Calculated properties

According to rev-vdW-DF2, BH3 adsorbed on Rh(211) precovered with 1.7 acac per nm² (1.78 nm² cell, acac: acetylacetonate) has an adsorbate net charge from Bader charge analysis of -0.12 e, a Δφ on adsorption of 0.00 eV and a highest harmonic wavenumber of the adsorbate of 1860 cm^-1.
At the rev-vdW-DF2 level, IrH(CO)4 adsorbed on Ir(111) already carrying 7.4 O adatoms per square nanometre (cell cross-section 1.61 nm^2) (remark: an adsorbed state may be short-lived) shows an adsorbate net charge from Bader charge analysis of -0.04 e, a Δφ on adsorption of -0.30 eV and a highest harmonic wavenumber of the adsorbate of 2083 cm^-1.
According to rev-vdW-DF2, CH3O adsorbed on C2H5-precovered Ru(0001) with 5.9 C2H5 per nm² (cell cross-section 1.02 nm^2) has an adsorbate net charge from Bader charge analysis of -0.53 e, a Δφ on adsorption of 0.08 eV and a highest harmonic wavenumber of the adsorbate of 3034 cm^-1.
According to rev-vdW-DF2, HCOOH adsorbed on CO-precovered Mo(110) with 7.1 CO per nm² (cell cross-section 1.12 nm^2) has an adsorbate net charge from Bader charge analysis of -0.81 e, a Δφ on adsorption of -0.48 eV and a highest harmonic wavenumber of the adsorbate of 3180 cm^-1.
At the rev-vdW-DF2 level, the H2 adsorbate on the Al termination of RuAl(100) with an existing CH3 adlayer (7.4 CH3 nm⁻²) (cell cross-section 1.07 nm^2) (remark: a stray imaginary mode, so a lower structure may lie near) shows an adsorbate net charge from Bader charge analysis of 0.00 e, a Δφ on adsorption of -0.01 eV and a highest harmonic wavenumber of the adsorbate of 4288 cm^-1.